Calculated properties

| Formula | Symmetry | Case | Functional | Remark | Result |
|---|---|---|---|---|---|
| GeF4(PH3)(g) dissociating to GeF4(g) and PH3(g) | - | - | PBE0-D3(BJ)//ωB97X-D3(BJ) | not checked against measurements | BDE at 0 K 0.15 eV |
| a-InGaZnO4 obtained at a quenching rate of 270 K ps⁻¹ | - | O atom (bonded to 1 In and 2 Ga; 2.79 Å from the defect) at an O vacancy holding two H (charge +2; as one H on metal and a hydroxyl; the missing O was bonded to 1 In, 1 Ga and 2 Zn; nearest metals Ga at 1.8 Å, In at 2.1 Å, Zn at 2.4 Å, Zn at 2.5 Å and In at 3.5 Å) | LAK on r²SCAN geometries | such values missed their lab check; a learned potential made the glass | C_Q(¹⁷O) 5.17 MHz |
| gas-phase protolysis TiCpCl3 + HCOOH → Ti(HCOO)CpCl2 + HCl | - | - | CCSD(T)//ωB97X-D3(BJ) | the same calculation in ωB97M-V missed its lab check on transition metals' reaction enthalpies | ΔH_rxn at 298 K 14.7 kJ mol⁻¹ |
| SiI4 on the bare cobalt (0001) surface | - | coverage 1.19 per nm², reacted: split into Si (on Co) and 4 × I (on Co), 4 I-Si bonds opened | rev-vdW-DF2 | - | shortest adsorbate–surface Si–Co distance 2.23 Å |
| bare TiN(100) slab | - | tricarbonyl(2,3-dimethylbutadiene)ruthenium adsorbed, 1.16 nm² cell | RPBE//r²SCAN+rVV10 | not checked against measurements | E_ads of the molecule (negative = bound) 0.66 eV |
| amorphous Si3N4 with 4.3 NH2 and 4.3 NH per nm² | - | Si atom (bonded to H and 3 Cl, and to N of the surface) of intact adsorbed SiHCl3, coverage 0.86 per nm² | r²SCAN ΔSCF on r²SCAN+rVV10 geometries | its lab check passed, but had no case like this; one small patch, and a learned potential made the glass; the surface is metastable, as it has a lower form | silicon 2p3/2 ionisation energy referred to the adsorbate-free surface's vacuum level after calibration against a single measured line 106.87 eV; binding energy offset of the silicon 2p3/2 photoemission peak from the substrate's own peak 1.64 eV; initial-state contribution to the substrate-referenced silicon 2p3/2 binding-energy shift 1.52 eV; final-state relaxation term in BE(Si 2p3/2) − BE(substrate Si 2p3/2) 0.12 eV |
| Ru(0001), with a full layer of H in fcc hollows | - | Sn atom (in C6H18N3Sn; bonded to 3 N, and to Ru of the surface) of reacted Sn(NMe2)4 (split into C6H18N3Sn (on Ru) and C2H7N (with H from the slab, with no bond to the surface)), coverage 0.99 per nm² | RPBE ΔSCF on r²SCAN+rVV10 geometries | not checked against measurements; other products may be lower | core-level Sn 3d5/2 binding-energy shift (relative to Sn bonded to 4 N in gaseous Sn(NMe2)4, after adding the adsorbate-free surface's work function) -1.28 eV |
| α-GeSe | #62 | Co-for-Ge substitution | DD-RSH-CAM | this charge state isn't settled | minimum Co–Se interatomic distance in charge state 0 2.49 Å; off-center displacement of Co (charge state 0) 0.64 Å |
| chlorinated (-111)-oriented slab of monoclinic HfO2 with 9.2 × 10¹⁴ chlorine atoms per cm² | - | reaction Hf(CH3)3* + Cl* + CH4(g) → Hf(CH3)4* + HCl(g) at a top Hf atom (originally bonded to 4 O and 3 Cl), 1.31 nm² cell | rev-vdW-DF2//r²SCAN+rVV10 | not checked against measurements; includes the strain of a crowded layer; may include a rearrangement of the surface | reaction energy of the ligand's uptake 2.42 eV |
| N atom adsorbed on bare MgO(100) | - | coverage 0.71 per nm² | HSE06-D3//r²SCAN+rVV10 | not checked against measurements | electronic adsorption energy ΔE_ads, exothermic negative -1.00 eV; adsorption energy relative to ½ N2 3.91 eV |
| the gas-phase ligand exchange Si(CH3)3(N(CH3)2) + Zn(C2H5)2 → Si(CH2CH3)(CH3)2(N(CH3)2) + Zn(C2H5)(CH3) | - | - | transition-state theory with Eckart tunneling on r²SCAN-D4//ωB97X-D3(BJ) | not checked against measurements | base-10 logarithm of the limiting high-pressure rate constant k_∞ in cm³ molecule⁻¹ s⁻¹ at 100 °C -39.0; base-10 logarithm of the limiting high-pressure rate constant k_∞ in cm³ molecule⁻¹ s⁻¹ at 200 °C -34.5; base-10 logarithm of the limiting high-pressure rate constant k_∞ in cm³ molecule⁻¹ s⁻¹ at 300 °C -31.5; base-10 logarithm of the limiting high-pressure rate constant k_∞ in cm³ molecule⁻¹ s⁻¹ at 400 °C -29.4 |
| α-cristobalite SiO2(101) with 4.9 single silanols per nm² | - | reaction O-H* + HfBr4 → O-HfBr3* + HBr (first ligand exchange), 1.63 nm² cell | ωB97M-V//r²SCAN+rVV10 | r2SCAN+rVV10 missed its lab check on barriers; a lower path may exist | transition-state energy relative to the adsorbed state 0.80 eV; E_TS relative to separated reactants -0.40 eV; reverse barrier from an intermediate 0.65 eV; overall energy barrier including desorption (largest rise from any state to a later one) 0.80 eV |
| Ir(acac)3 adsorbed on Ir(211) | - | acac: acetylacetonate | detailed balance with unit sticking on rev-vdW-DF2 | this method missed its lab check on binding energies | base-10 logarithm of the desorption rate constant in s⁻¹ at 200 °C -12.7; base-10 logarithm of the desorption rate constant in s⁻¹ at 300 °C -6.7; base-10 logarithm of the desorption rate constant in s⁻¹ at 400 °C -2.6 |
| surface reaction HCO_ads → CO_ads + H_ads on CoSi(100), Co/Si termination | - | - | harmonic transition-state theory on rev-vdW-DF2 | this method missed its lab check on barriers; the saddle is mainly another motion than the bond's breaking | 200 °C forward rate constant, log10(k/s⁻¹) 8.7; 300 °C forward rate constant, log10(k/s⁻¹) 9.6; 400 °C forward rate constant, log10(k/s⁻¹) 10.3; log10 k_b (s⁻¹ per site, unit coverages) at 300 °C 1.0 |
| reaction 1/2 [RuF5]2(g) + 3/4 Si3H8(g) → RuSi(s) + 5/4 SiF4(g) + 3 H2(g) | - | - | r²SCAN+rVV10//rev-vdW-DF2 | this method missed its lab check, putting depositions too far uphill | ΔE_el for the reaction -11.52 eV; Δ_rG at 200 °C, p_i = 1 bar for every gas -13.08 eV; Δ_rG at 300 °C, p_i = 1 bar for every gas -13.38 eV; Δ_rG at 400 °C, p_i = 1 bar for every gas -13.68 eV |
| polar o-HfO2 co-doped on the cation sublattice with Sc (3.12%) and Ta (3.12%) | - | stress-free, one quasi-random Hf30ScTaO64 cell, single domain, axis 1 the long one and 3 along the polarization as counted from fluorite | hybrid DFT (HSE06) | not checked against measurements | C44 99 GPa; C55 91 GPa; C66 135 GPa |
| hafnium film strained to the in-plane lattice constant of bare TiC(100) | - | - | RPBE | the same calculation in r2SCAN+rVV10 missed its lab check on wetting | differential formation energy per atom of monolayer 1, unstrained bulk metal reference (wetting if negative) 0.22 eV; layer 2 addition energy per atom, relative to the equilibrium bulk metal -0.21 eV; layer 3 addition energy per atom, relative to the equilibrium bulk metal 0.16 eV; first-monolayer wetting energy per unit area relative to the bulk metal (negative = wetting) 0.38 J/m^2; per-atom atomization energy of the first adsorbed monolayer, to free atoms and the bare substrate 5.67 eV |
| hydrogen abstraction from CH3CH2OH* by acac*, yielding CH3CH2O* and Hacac*, on Ni(111) | - | Hacac: acetylacetone (enol), acac: acetylacetonate | harmonic transition-state theory on RPBE//rev-vdW-DF2 | a lower minimum lies just before the saddle | log10 of the forward rate constant in s⁻¹ at 200 °C, per site at unit coverages 8.8; log10 of the forward rate constant in s⁻¹ at 300 °C, per site at unit coverages 9.4; log10 of the forward rate constant in s⁻¹ at 400 °C, per site at unit coverages 9.8 |
| P-doped amorphous SiO2 (PSG) with eight Si atoms for every P atom (simulation cell Si32P4O74) | - | one N2 molecule, at one cell's lowest site, centred 2.73 Å from the nearest atom of the undisturbed glass, closest contact N to O 2.74 Å | PBE0-D3(BJ) on r²SCAN+rVV10 geometries | not checked against measurements; the glass is a bond-switching model | E_sol (vs. free gas, < 0 if bound) -0.16 eV |
| a-InGaZnO (In:Ga:Zn = 4:2:3) | - | O atom (bonded to 1 In, 1 Ga and 1 Zn; 2.64 Å from the defect) at interstitial H (charge -1; as a hydroxyl; nearest metals Ga at 2.2 Å, Zn at 2.2 Å, Ga at 2.5 Å, Zn at 2.6 Å and In at 3.1 Å) | HSE06 on r²SCAN geometries | such values missed their lab check; a learned potential made the glass; metals trap two of the electrons, and in HSE06 such forms are almost never as stable as charge +1; includes a lasting rearrangement of the glass | C_Q(¹⁷O) 4.60 MHz |
| clean p(2×2)-reconstructed Ge(100) surface with asymmetric dimers | - | band of the Hf-Cl stretch of Cl bonded to Ge and Hf (one mode per cell) at the reacting site after the step HfCl4 → HfCl3* + Cl*, 1.3 nm² cell | rev-vdW-DF2 | the product may have lower forms | average length of the stretching bonds 2.442 Å |
| InP (F-43m) at 6.25% Ge occupancy of the P site (1.2×10²¹ Ge atoms per cm³) | - | periodic array of neutral dopants, at the undoped r2SCAN+rVV10 lattice, no spin-orbit coupling | LAK on r²SCAN geometries | the same calculation in HSE06 missed its lab check | calculated ΔE_g (undoped host, same hole density, jellium background) 0.018 eV; optical bandgap increase of the undoped host with as many holes in a homogeneous neutralizing background 0.477 eV; Drude effective mass of the pure host with as many valence-band holes on a homogeneous negative background 0.581 m0; unscreened plasma frequency ħω_p (undoped host, same hole density, compensating jellium) 1.71 eV |
| hexagonal wurtzite AlN | - | (0001) film at +1% biaxial strain, lowest unconstrained path found for polarization reversal in 48 formula units | DFT-LDA | not checked against measurements | activation barrier for ferroelectric switching 92.5 meV per formula unit |
| N(Si)2(Ga) dangling-bond defect near the interfaces of Si3N4 with the polar faces of GaN | - | 1.1 Å into the amorphous Si3N4 from interface 1, the Ga face, (0001), of GaN against Si3N4, total charge 0, reaction: N• + H2 → N-H + H | RPBE | one path at one site in one model; the released atom ends up bonded, not free; not checked against measurements | energy of the reaction-path starting point relative to the neutral dangling bond and H2 at infinite separation 2.20 eV; energy at the top of the minimum-energy path relative to the unreacted neutral dangling bond and isolated H2 2.41 eV; reaction energy for infinitely separated reactants and products 0.86 eV |
| SiCl2I on the Mo/Si-terminated (110) surface of tetragonal MoSi2 | - | - | optB88-vdW//rev-vdW-DF2 | the same calculation in rev-vdW-DF2 missed its lab check | formation energy relative to HCl(g), SiH4(g), HI(g) and H2(g) -4.49 eV |
| layer of (001)-oriented m-HfO2 with an amorphous SiO2 underlayer | - | Hf atom (bonded to 6 O at 2.03 to 2.25 Å and 1 H at 2.04 Å; bonded to the added H; 1.0 Å into the monoclinic HfO2 from the interface) at an O vacancy with added 2 H (charge 0; 0.3 Å into the amorphous SiO2 from the interface) in a stack | r²SCAN ΔSCF on HSE06 geometries | atoms' shifts narrowly missed their lab check; one small model of the interface; atoms move off their sites; the frozen core made Hf's shifts 21% too large in test molecules | Hf 4f binding energy shift with respect to the average peak position within the monoclinic HfO2 without the defect 0.16 eV |
| second transition state for H3PO4-assisted hydrolysis of the Si–N bond in the silicon nitride cluster model Si(NH2)3-NHSi(NH2)3 in aqueous solution | - | 3 further explicit waters, etchant at 1 mol/L, associative path; at this point: H transfer | B3LYP-D4/C-PCM | - | interatomic distance r(Si-N) for the bond to the departing group 1.767 Å; magnitude of the imaginary vibrational frequency 649 cm^-1 |
| bare NiAl(110) | - | N atom (bonded to 2 C and Hf, and to Al of the surface) of intact adsorbed HfCp(NMe2)3, coverage 1.08 per nm² | r²SCAN ΔSCF on r²SCAN+rVV10 geometries | its lab check passed, but had no case like this; the hole is probably overscreened in this small cell | N 1s binding energy (referenced to the Fermi level, calibrated to one measured line) 398.83 eV |
| 4H-CSi | #186 | Na-for-Si substitution, 4H polytype, quasi-cubic (k) Si site, neutral, 3 unpaired electrons, 1e20 defects/cm³, averaged over directions | r²SCAN + T-matrix and Boltzmann transport | this method missed its lab check; leaves out scattering by the defect's spin or reorientation; the change in the bonds probably reaches beyond the atoms calculated | κ_L (300 K, boundary MFP 20 nm) 23.5 W/(m·K); κ_L (300 K, boundary MFP 100 nm) 48.0 W/(m·K); κ_L (300 K, boundary MFP 1000 nm) 84.3 W/(m·K) |
| reactant complex (RC) of the protolysis InCl3(g) + CH3OH(g) → In(CH3O)Cl2(g) + HCl(g) | - | singlet | ωB97X-D3(BJ) | - | r_H–Cl (bond formed during the reaction) 3.30 Å; H-Cl Mayer bond order (bond formed by the reaction) 0.00 |
| As dangling bond (back-bonded to two Ga) near the Al2O3/As-terminated GaAs(001) interface | - | 0.7 Å into the GaAs from interface 1, the upper As-terminated (001) face of GaAs against Al2O3, total charge 0, reaction: As• + H2 → As-H + H | r²SCAN+rVV10 + transition-state theory with a kT/h prefactor | one path at one site in one model; a route with other bond changes is lower; the released atom ends up bonded, not free; not checked against measurements | log10(k_forward [s⁻¹]), ZPE included, at 125 °C 8.5; log10(k_forward [s⁻¹]), ZPE included, at 400 °C 10.5 |
| a-InZnO (In:Zn = 5:1) | - | In atom (neighbours O at 2.03, 2.11, 2.13 and 2.18 Å; nearest metal In at 3.23 Å; 2.34 Å from the defect) at an O vacancy (charge +1; the missing O was bonded to 3 In; nearest metals In at 2.0 Å, In at 2.0 Å, In at 2.3 Å, Zn at 3.4 Å and Zn at 3.5 Å) | DFT (r2SCAN) | a learned potential made the glass; it may ionize in a larger cell; this form is never the stable one in HSE06 | integrated s spin density within the atom's PAW sphere 0.013 electrons; p-orbital spin population in the atom's PAW sphere 0.003 electrons; n_d↑ − n_d↓ in the atom's PAW sphere 0.004 electrons |